YHfTaO6 [P21/c]
functional: r²SCAN
volume: 12.5 Å³ per atom

(100)-oriented SrCaAlTaO<sub>6</sub> surface [F-43m]
functional: r²SCAN
surface energy: 1.39 J/m²

Bi<sub>3</sub>SbS<sub>6</sub> [Pmc2<sub>1</sub>]
functional: r2SCAN+rVV10
density: 6.24 g/cm³
energy above competing phases: 5 meV/atom
cohesive energy: 3.30 eV/atom

(21-1)-oriented HfGe<sub>7</sub>Si<sub>4</sub>Se<sub>24</sub> surface [P1]
functional: r2SCAN+rVV10
surface energy: 0.60 J/m²